1. UHBr2 (P63/mmc): r2SCAN+rVV10 average net Bader charge per U atom 1.90 e, average net Bader charge per H atom -0.60 e, average net Bader charge per Br atom -0.65 e
2. Cr3GaN (P-4m2): r2SCAN meta-GGA average net Bader charge per Cr atom 0.80 e, average net Bader charge per Ga atom -0.69 e, average net Bader charge per N atom -1.73 e
3. Hf2ZrC2 (R-3m, #166): r2SCAN meta-GGA average net Bader charge per Hf atom 1.21 e, average net Bader charge per Zr atom 1.92 e, average net Bader charge per C atom -2.17 e
4. Ba2UPuO6 (I4/m, #87): r2SCAN+U average net Bader charge per Ba atom 1.57 e, average net Bader charge per U atom 2.75 e, average net Bader charge per Pu atom 2.09 e, average net Bader charge per O atom -1.33 e
5. KNp2Se6 (Immm, #71): r2SCAN+rVV10 average net Bader charge per K atom 0.82 e, average net Bader charge per Np atom 1.83 e, average net Bader charge per Se atom -0.75 e
6. NiIrCuGa (Pmmm, #47): r2SCAN meta-GGA average net Bader charge per Ni atom 0.01 e, average net Bader charge per Ir atom -0.82 e, average net Bader charge per Cu atom 0.15 e, average net Bader charge per Ga atom 0.65 e
7. Zn2AsAt (I-42d, #122): r2SCAN+rVV10 average net Bader charge per Zn atom 0.58 e, average net Bader charge per As atom -0.76 e, average net Bader charge per At atom -0.40 e
8. SrAuSn4 (Cmcm): r2SCAN meta-GGA average net Bader charge per Sr atom 1.36 e, average net Bader charge per Au atom -1.00 e, average net Bader charge per Sn atom -0.09 e
9. C8H20Cl4MoO2 (P2_1/c, #14): r2SCAN+rVV10 average net Bader charge per Mo atom 2.06 e, average net Bader charge per H atom 0.05 e, average net Bader charge per C atom 0.18 e, average net Bader charge per O atom -1.09 e, average net Bader charge per Cl atom -0.59 e
10. WCo2Ni (P4/mmm, #123): r2SCAN meta-GGA average net Bader charge per W atom 0.73 e, average net Bader charge per Co atom -0.21 e, average net Bader charge per Ni atom -0.31 e
11. Cu10Mn2Sb4S13 (I-42m): r2SCAN meta-GGA average net Bader charge per Cu atom 0.51 e, average net Bader charge per Mn atom 1.13 e, average net Bader charge per Sb atom 1.06 e, average net Bader charge per S atom -0.89 e
12. LaAlSi (I41md): r2SCAN meta-GGA average net Bader charge per La atom 1.35 e, average net Bader charge per Al atom 0.99 e, average net Bader charge per Si atom -2.34 e
13. Zr3Pt3Zn2Al (Amm2, #38): r2SCAN meta-GGA average net Bader charge per Zr atom 1.75 e, average net Bader charge per Pt atom -2.33 e, average net Bader charge per Zn atom 0.00 e, average net Bader charge per Al atom 1.72 e
14. Cs2LiPuAt6 (Fm-3m, #225): r2SCAN+rVV10 average net Bader charge per Cs atom 0.85 e, average net Bader charge per Li atom 0.90 e, average net Bader charge per Pu atom 1.64 e, average net Bader charge per At atom -0.70 e
15. Nb5O12F (Pmma, #51): r2SCAN meta-GGA average net Bader charge per Nb atom 2.94 e, average net Bader charge per O atom -1.16 e, average net Bader charge per F atom -0.78 e
16. Y3Si2O6Cl5 (C2/m): r2SCAN meta-GGA average net Bader charge per Y atom 2.28 e, average net Bader charge per Si atom 3.34 e, average net Bader charge per O atom -1.62 e, average net Bader charge per Cl atom -0.76 e